First-principles data

formula & space group & system & method & remark & result & measured \\
\hline
trigonal In2GaP3 & P3m1 & germanium on the indium site (Ge_In) (site 2 of 2), 1 of 8 replaced & BLYP+D3 & doubtful: it includes the strain energy of another functional's geometry & substitution energy 0.87 eV & - \\
trigonal GeSi2C2Sn & P3m1 & neutral silicon-on-tin antisite (Si_Sn), 24 atoms per supercell, pure elements as reference & DFT-LDA & doubtful: it includes the strain energy of another functional's geometry & defect formation enthalpy ΔH_f -0.81 eV & - \\
HgZnSeTe & R3m & (11-20) surface, 4.3 Å film & DFT (PBEsol) & - & ionization potential 5.39 eV & - \\
monoclinic In3PAsSb & Cm & - & PET-OMAD-S (machine-learned potential) & - & softest optical mode frequency at q = 0 (negative if unstable) 45.48 cm⁻¹ & - \\
KO3Br & R3m & (11-20) surface, 11.8 Å film & PBE+D4 & - & ionization potential 6.45 eV & - \\
SnSSe & P21/m & - & PBE+D3(BJ) & - & lattice parameter a 5.916 angstrom; unit-cell edge length b 3.752 angstrom; c lattice constant 6.484 angstrom; mass per unit volume 5.300 g/cm^3; average nearest-neighbor distance ⟨d_NN⟩ 2.629 angstrom; lattice parameter β (conventional cell) 90.53 degrees & - \\
(100) beta-tin surface & I41/amd & 17.3-Å-thick slab & r²SCAN+SOC & doubtful: it includes the strain energy of another functional's geometry & surface energy γ 0.45 J/m² & Sn (I41/amd): mean surface energy 0.68 J/m² (polycrystal) \\
monoclinic NbMoSn2S5Se3 & Cm & - & DFT-LDA & doubtful: the average over energy may be far from the value at the Fermi level itself, and can even change the other way & DOS near E_F (about ±0.4 eV) 0.445 states/eV per atom & - \\
(11-20) trigonal Hf2Zr2CN3 surface & P-3m1 & 7.9-Å-thick slab & DFT-LDA & doubtful: it includes the strain energy of another functional's geometry & surface energy γ 3.36 J/m² & - \\
alpha-MgCl2 & R-3m & - & revPBE+D3(BJ) & - & calculated E_g (direct) 5.794 eV & band gap 9.2 eV \\
FeNbSe4 & P-6m2 & neutral Fe vacancy, 24-atom cell & PBE+D3(BJ) & doubtful & DOS near E_F (about ±0.4 eV) 0.615 states/eV per atom & - \\
monoclinic Al2PAs & Pm & neutral missing aluminum atom (v_Al) (site 2 of 6), periodic cell with 24 atoms & HSE06 hybrid DFT & doubtful: the cell, or its vacuum, may be too small for this result & calculated widest band gap in the vicinity of the Fermi level 0.968 eV; calculated E_LUMO − E_HOMO 0.717 eV; net μ_spin per cell 1 μ_B; largest local spin magnetic moment μ_spin 0.242 μ_B & - \\
HgMgZn4S4Se2 & Cm & - & DFT (PBE) & - & mean atomic volume 22.8 Å3/atom & - \\
TaNbAs4 & Cm & (010) surface, 6.7 Å film & HSE06 hybrid DFT & - & calculated energy band gap 0.00 eV & - \\
orthorhombic TaMoS4 & Pmmn & 2D slab, thickness of 2 layers & r²SCAN+rVV10 & - & DOS near E_F (about ±0.2 eV) 0.374 states/eV per atom & - \\
InGaO3 & R3c & (11-20) surface, 10.5 Å film & DFT (PBEsol) & - & ionization potential 7.06 eV & - \\
(100) orthorhombic TiTaN surface & Cmmm & 10.5-Å-thick slab & DFT (PBE) & - & average nearest-neighbor distance ⟨d_NN⟩ 2.087 angstrom; height difference between the highest and lowest nuclei in the film 9.605 angstrom; minimum nearest-neighbour distance 2.005 angstrom & - \\
hexagonal InGaSe2 & P63mc & 2D slab, thickness of 2 layers & DFT-LDA & - & conduction-band effective mass 0.13 m_e & - \\
bulk Janus 3R-MoSSe & - & 2D slab, 1-layer-thick film & PET-OMAD-S+D3(BJ) (machine-learned potential) & - & cleavage energy 0.90 J/m² & - \\
vaesite (nickel disulfide) & - & tin on the nickel site (Sn_Ni), 1 of 8 replaced & DFT (PBE) & doubtful: it includes the strain energy of another functional's geometry & substitution energy 1.23 eV & - \\
trigonal SiGe & P-3m1 & - & HSEsol & - & calculated widest band gap in the vicinity of the Fermi level 0.778 eV; calculated E_LUMO − E_HOMO 0.778 eV & Si0.5Ge0.5 (alloy, amorphous): optical gap 1.43 eV (film, hydrogenated a-Si,Ge:H, about 50 at.% Ge, magnetron sputtered, Tauc plot) \\
tetragonal zinc telluride & I-4m2 & neutral tellurium-on-zinc antisite (Te_Zn), in-plane strain: -1% biaxial, plane: (001), cell size: 32 atoms, μ_Te at the Te-rich limit & DFT-LDA & doubtful: it includes the strain energy of another functional's geometry & defect formation enthalpy ΔH_f 1.58 eV & - \\
rock-salt RbH & Fm-3m & neutral H vacancy, 32-atom cell, H-rich & DFT (PBE) & doubtful: it includes the strain energy of another functional's geometry & defect formation enthalpy ΔH_f 0.97 eV & - \\
Zn2STe & R3m & (11-20) surface, 6.1 Å film & WC & - & calculated E_g (direct) 1.975 eV & - \\